DFT results

According to transition-state theory with Eckart tunneling on PW6B95-D3(BJ)//ωB97X-D3(BJ), the protolytic elimination of HI from MoO2I2 + H2O2 to form MoO2(OOH)I in the gas phase (remark: the same calculation in ωB97M-V missed its lab check on rates) has a log10 rate constant (cm3 molecule-1 s-1, 100 °C, high-P limit) of -21.6, a log10 rate constant (cm3 molecule-1 s-1, 200 °C, high-P limit) of -20.2, a log10 rate constant (cm3 molecule-1 s-1, 300 °C, high-P limit) of -19.2 and a log10 rate constant (cm3 molecule-1 s-1, 400 °C, high-P limit) of -18.5.
At the transition-state theory with Eckart tunneling on ωB97M-V//ωB97X-D3(BJ) level, CrO2Cl2(g) + CH3CH(CH3)OH(g) → CrO2(CH3CH(CH3)O)Cl(g) + HCl(g) (remark: this method missed its lab check on rates) shows a log10 rate constant (cm3 molecule-1 s-1, 100 °C, high-P limit) of -22.5, a log10 rate constant (cm3 molecule-1 s-1, 200 °C, high-P limit) of -21.0, a log10 rate constant (cm3 molecule-1 s-1, 300 °C, high-P limit) of -20.0 and a log10 rate constant (cm3 molecule-1 s-1, 400 °C, high-P limit) of -19.3.